Calculated properties

1. bare Si(100), with buckled dimers (p(2×2)), surface Si atom (bonded to H and 3 Si, and to Al of the adsorbate; 0.6 Å below the adsorbate-free surface's top heavy atom) beside reacted AlHMe2 (split into CH4Al (on Si) and CH3 (on Si)), coverage 0.85 per nm²: HSE06 ΔSCF on r2SCAN+rVV10 geometries (remark: its lab check passed, but had no case like this; other products may be lower) Si 2p3/2 core ionization energy (relative to the vacuum level of the surface with no adsorbate, calibrated using one experimental peak) 104.64 eV, XPS chemical shift of Si 2p3/2 from the substrate component 0.34 eV
2. the reaction CH2OH* → HCHO* + H* on Al-terminated Al3Ta(110): harmonic transition-state theory on r2SCAN+rVV10//rev-vdW-DF2 (remark: the same calculation in rev-vdW-DF2 missed its lab check on barriers; a lower minimum than the products' lies just after the saddle) log10 kb (s⁻¹ per site, unit coverages) at 300 °C 8.0